HSE predicts that neutral F<sub>i</sub> in elpasolite-type K<sub>2</sub>LiFeF<sub>6</sub> (30-site supercell) has a calculated largest spacing between adjacent energy levels near the Fermi level of 1.591 eV, a calculated highest occupied to lowest unoccupied eigenvalue gap of 1.387 eV, a cell spin magnetic moment of 14 μ_B and a highest spin moment of any atom of 4.241 μ_B.
r²SCAN+SOC predicts that the SnHg<sub>3</sub>S<sub>4</sub> (100) surface [I-42m, no. 121] (9.0 Å thin film) (remark: doubtful: it includes the strain energy of another functional's geometry) has a surface formation energy of 0.27 J m⁻².
vdW-DF-C09 predicts that the laurionite-type HPbOI (010) surface (8.3 Å thin film) has a conduction band minimum below the vacuum level of 2.46 eV.
GGA-PBEsol gives ordered BaSr<sub>0.5</sub>Ca<sub>0.5</sub>Bi [P-4m2, no. 115] a polycrystalline transverse sound velocity of 1.301 km s⁻¹ and a Θ<sub>D</sub> (elastic) of 127.7 K.
GGA-PBEsol predicts that SrMgZn<sub>3</sub>O<sub>5</sub> [Cm, no. 8] has a ΔE<sub>f</sub> of -1.89 eV atom⁻¹.
r²SCAN+rVV10 gives neutral Va<sub>Cl</sub> (site 1 of 3) in stannous chloride (SnCl<sub>2</sub>) [C2/m, no. 12] (27-site supercell) a cell spin magnetic moment of 0.999 μ_B and a highest spin moment of any atom of 0.212 μ_B.
r²SCAN gives the SrAg<sub>2</sub>In<sub>5</sub> (010) surface [Immm, no. 71] (12.2 Å thin film) a mean NN distance of 2.892 Å, a film thickness measured between the outermost atomic centers of 11.39 Å and a shortest interatomic contact of 2.763 Å.
HISS predicts that the (100) surface of cadmium sulphide (CdS) [P4<sub>2</sub>/mnm, no. 136] (10.6 Å thin film) has an E<sub>vac</sub> − E<sub>VBM</sub> of 6.89 eV. As measured, CdS (P63mc) has an ionisation energy of 7.21 eV.
HSE predicts that Hf<sub>Nb</sub> in Z-phase NbCrN (1-in-8 replacement) has an electronic DOS in a window of about ±0.4 eV centered on the Fermi energy of 0.251 states/eV per atom.
GGA-PBEsol predicts that Zn<sub>Cu</sub> in Hf<sub>3</sub>Cu [P4/mmm, no. 123] (1-in-8 replacement) has an electronic DOS in a window of about ±0.4 eV centered on the Fermi energy of 0.888 states/eV per atom.
GGA-PBEsol gives the In<sub>3</sub>Sn (100) surface [I4/mmm, no. 139] (7.0 Å thin film) a vacuum work function of 4.20 eV.
rev-vdW-DF2 gives a (001) thin film of MgRhZn (≈14-Å-thick layer with the outermost Mg substituted by In, indices in the ordered crystal's lattice basis) a vacuum work function of 4.33 eV.